Computed values

- amorphous SiO₂ (4.1 OH/nm²), etch step (*O)SiF3 + HF(g) → *OH + SiF4(g) (HF breaking the last Si-O back bond; once the site has reacted with 2 HF), Si site with initial d(Si–F) = 1.56, 1.57, 1.57 Å and d(Si–O) = 1.60 Å, 1.45 nm² supercell: ωB97M-V//r2SCAN+rVV10 with a CCSD(T) cluster correction (remark: not checked against measurements; a better way to the gas may need less; one patch of a glass that a learned potential made; one site of one small amorphous model; the surface is metastable, as it has a lower form) desorption energy of the gaseous product 0.34 eV
- Si(100)-2×1 with both atoms of every dimer capped by a single H, reaction Si-H* + MoO2Cl2 → Si-MoO2Cl* + HCl (ligand exchange on a hydrogen-ended surface), in-plane supercell area 1.18 nm²: HSE06-D3(BJ)//r2SCAN+rVV10 with a CCSD(T) cluster correction (remark: not checked against measurements) desorption energy of the gaseous product 0.23 eV